## Ra2FeNbO6 (R-3m), neutral O vacancy
r2SCAN results
net moment change per monovacancy (ΔM_vac): 0.00 μB

## potassium bismuthate (KBiO3) (R-3, rhombohedral), neutral vacant O site
r2SCAN results
net moment change per monovacancy (ΔM_vac): 0.00 μB